Calculated properties

Crystal & Space group & Case & Theory & Remark & Result \\
\hline
Mo & Im-3m, #229 & under a constant hydrostatic tension of 2 GPa, in tension along [111], other stresses relaxed, stress and strain counted from the hydrostatic state & DFT (r2SCAN) & past the first instability in r2SCAN & minimum Mo–Mo distance at maximum stress among atoms that are neighbors in the unstrained crystal 2.67 angstrom; d$_{max}$(Mo–Mo) at peak stress over the neighbour pairs of the undeformed lattice 3.42 angstrom \\
non-crystalline Al$_2$O$_3$ layer over a non-crystalline SiO$_2$ underlayer & - & O atom (bonded to 3 Al at 1.76 to 1.92 Å; 2.5 Å from the defect's centre; 3.7 Å into the amorphous Al2O3 from the interface) at interstitial H (charge -1; 5.4 Å into the amorphous Al2O3 from the interface) in a stack & PBEsol ΔSCF on HSE06 geometries & atoms' shifts narrowly missed their lab check; one small model of the interface; includes a wider rearrangement of the stack; atoms move off their sites & O 1s BE shift vs. the same atom without the defect -1.30 eV; O 1s binding-energy shift excluding final-state screening, vs. the same atom with no defect -1.28 eV; final-state (screening) contribution to the O 1s binding energy shift relative to the same atom in the defect-free structure -0.02 eV \\
SiH4 adsorbed on Si-terminated TiSi(210) (axes b < c < a) & - & - & detailed balance with unit sticking on r2SCAN+rVV10//rev-vdW-DF2 & the same calculation in rev-vdW-DF2 missed its lab check on binding energies & log10 k$_{des}$(200 °C) in s⁻¹ 4.1; log10 k$_{des}$(300 °C) in s⁻¹ 6.2; log10 k$_{des}$(400 °C) in s⁻¹ 7.6 \\
gaseous Al(O)H & - & name: hydridooxoaluminium & ωB97X-D3(BJ) & - & harmonic normal-mode frequency no. 1 of 4 counted from the lowest 453 cm-1; harmonic normal-mode frequency no. 2 of 4 counted from the lowest 453 cm-1; harmonic normal-mode frequency no. 3 of 4 counted from the lowest 1113 cm-1; harmonic normal-mode frequency no. 4 of 4 counted from the lowest 2036 cm-1 \\